Calculated properties

BaCa$_{4}$O$_{5}$ (C2/m, monoclinic) by r2SCAN+D3(BJ) -> computed bandgap energy 3.61 eV
Sr$_{3}$VPO$_{8}$ (R3m, rhombohedral), at 10 GPa by PBE0 -> computed bandgap energy 6.60 eV
TaNbPt$_{2}$Pd$_{8}$ (C2/m, monoclinic), uniaxial [100] strain of +1.5% by vdW-DF-cx -> computed bandgap energy 0.00 eV
SrLa$_{2}$S$_{2}$F$_{4}$ (I4/mmm, tetragonal) by HISS+SOC -> computed bandgap energy 3.06 eV